## amorphous Sb27Ge20Se53
r2SCAN with HSE06's shift results
remark: a learned potential made the glass; this method failed a lab check: Tauc gap, between like materials
calculated Tauc gap: 1.177 eV